- ZrRuFeSn [P-43m]: HSE06 heat of formation -0.3 eV atom⁻¹
- monoclinic CaZnAs (calcium zinc arsenide) [C2/m, monoclinic]: HSE06 (remark: doubtful: it includes the strain energy of another functional's geometry) heat of formation -0.8 eV atom⁻¹
- tetragonal HgAg2GeS4 [I-4, tetragonal]: PET-OMAD-S (machine-learned potential) heat of formation -0.2 eV atom⁻¹
- orthorhombic Ti-Ta-W compound Ti3TaW4 [Cmm2, orthorhombic]: r²SCAN+D3(BJ) (remark: doubtful: it includes the strain energy of another functional's geometry) heat of formation 0.0 eV atom⁻¹
- tetragonal Sc-Rh-Al compound Sc3Rh2Al [P4/mmm, tetragonal]: SG4 (remark: doubtful: it includes the strain energy of another functional's geometry) heat of formation -0.8 eV atom⁻¹
- cubic CaTiF6 (calcium titanium fluoride) [Fm-3m, cubic]: r2SCAN heat of formation -3.9 eV atom⁻¹
- Hf3Ti2TaN6 [C2/m]: r²SCAN+SOC (remark: doubtful: it includes the strain energy of another functional's geometry) heat of formation -1.8 eV atom⁻¹
- PtAg3HgCu3 [Pmmm]: SevenNet-0 (machine-learned potential) heat of formation 0.1 eV atom⁻¹
- Bi3GaS3Se3 [Pm]: LDA (remark: doubtful: it includes the strain energy of another functional's geometry) heat of formation -0.4 eV atom⁻¹
- tetragonal La-Sc-Zn compound LaSc5Zn4 [P4/mmm, tetragonal]: vdW-DF3-opt2 (remark: doubtful: it includes the strain energy of another functional's geometry) heat of formation -0.3 eV atom⁻¹
- orthorhombic inverse perovskite Sr3SiO: AM05 (remark: doubtful: it includes the strain energy of another functional's geometry) heat of formation -1.5 eV atom⁻¹
- monoclinic ordered Hf0.8Zr0.2Se2 [C2/m, monoclinic]: PET-OMAD-S+D3(BJ) (machine-learned potential) heat of formation -1.3 eV atom⁻¹
- orthorhombic RuNi3Ge2 (ruthenium nickel germanide) [Pmc21, orthorhombic]: PET-OMat-S (machine-learned potential) heat of formation -0.3 eV atom⁻¹
- Cs2HgBr [Cmcm]: PBEsol heat of formation -1.0 eV atom⁻¹
- monoclinic TiMoSi4 (titanium molybdenum silicide) [C2/m, monoclinic]: r²SCAN-L (remark: doubtful: it includes the strain energy of another functional's geometry) heat of formation -0.2 eV atom⁻¹
- Ca3Mg4Y2 [P-3m1]: LDA (remark: doubtful: it includes the strain energy of another functional's geometry) heat of formation 0.0 eV atom⁻¹
- NiAlP [F-43m]: r2SCAN heat of formation -0.6 eV atom⁻¹
- cubic Mo-Ni-Pt-Ga compound Mo12NiPtGa2 [Fm-3, cubic]: r2SCAN heat of formation -0.1 eV atom⁻¹
- orthorhombic Zr7HfN8O4 [Imm2, orthorhombic]: HSE06 heat of formation -2.3 eV atom⁻¹
- tetragonal Sc-Pd-Ag compound Sc4Pd5Ag [P4/mmm, tetragonal]: MS0 (remark: doubtful: it includes the strain energy of another functional's geometry) heat of formation -0.9 eV atom⁻¹
- monoclinic ScLu2Mg3N3O3 [C2/m, monoclinic]: r2SCAN heat of formation -2.4 eV atom⁻¹
- Ti4RuAg [P4/mmm]: r²SCAN+D3(BJ)-ATM heat of formation -0.3 eV atom⁻¹
- Y2AgSe [Cmcm]: MS-PBEl (remark: doubtful: it includes the strain energy of another functional's geometry) heat of formation -1.1 eV atom⁻¹
- orthorhombic Hf-Pt-Pd compound HfPtPd2 [Cmcm, orthorhombic]: LDA (remark: doubtful: it includes the strain energy of another functional's geometry) heat of formation -1.0 eV atom⁻¹